Simulation summary

Au1 In1 Mg1 (F-43m, no. 216) was studied in LDA, where its electronic density of states near the Fermi level (within about 0.2 eV) equals 0.381 states/eV per atom, its average electron speed at the Fermi level equals 10.96 10⁵ m/s, its shear modulus (VRH average) equals 23.17 GPa, its isotropic Young's modulus in the Voigt–Reuss–Hill (VRH) scheme equals 63.50 GPa, its elastic stiffness c11 equals 110.2 GPa and its elastic stiffness c12 equals 67.01 GPa.
C1 La3 Sb1 (Pm-3m, no. 221) was studied in r2SCAN, where its electronic density of states near the Fermi level (within about 0.2 eV) equals 0.704 states/eV per atom, its intraband plasma frequency ω_p (isotropic average) equals 4.229 eV and its orientation-averaged ρλ product equals 14.53 10⁻¹⁶ Ω m².
Au2 Ca1 In2 (I4/mmm, no. 139) was studied in MS2, where its electronic density of states near the Fermi level (within about 0.2 eV) equals 0.495 states/eV per atom.
Ba1 Cu1 Zn2 (R-3m, no. 166) was studied in OFR2, where its electronic density of states near the Fermi level (within about 0.2 eV) equals 0.656 states/eV per atom and its average electron speed at the Fermi level equals 5.036 10⁵ m/s.
Within PBEsol, L12 TiPd3 ((001) in-plane biaxial strain of -1%) is found to have an electronic density of states near the Fermi level (within about 0.2 eV) of 0.535 states/eV per atom, an average electron speed at the Fermi level of 2.121 10⁵ m/s, a ΔE vs. the undeformed cell of 2.706 meV/atom and a mean in-plane stress σ_∥ (positive = tensile) of -3.120 GPa.
Cu1 Pt1 W1 (P-6m2, no. 187) (at the lattice parameters of NbPtCu) was studied in PBEsol, where its electronic density of states near the Fermi level (within about 0.2 eV) equals 0.417 states/eV per atom, its average electron speed at the Fermi level equals 5.589 10⁵ m/s, its intraband plasma frequency ω_p (isotropic average) equals 5.362 eV, its bare in-plane plasma frequency ω_p,ab equals 4.156 eV, its Drude plasma frequency for light polarized along c equals 7.192 eV and its orientation-averaged ρλ product equals 11.24 10⁻¹⁶ Ω m².
O6 Pb2 Ru1 Sr1 (R-3, no. 148) was studied in PBEsol, where its electronic density of states near the Fermi level (within about 0.2 eV) equals 0.379 states/eV per atom, its spin polarization near E_F equals 22.67 %, its shear modulus (VRH average) equals 33.40 GPa, its isotropic Young's modulus in the Voigt–Reuss–Hill (VRH) scheme equals 89.10 GPa, its elastic stiffness c11 equals 146.8 GPa and its elastic stiffness c12 equals 82.74 GPa.
Zr3BC3 (P4/mmm) was studied in LDA, where its electronic density of states near the Fermi level (within about 0.2 eV) equals 0.237 states/eV per atom.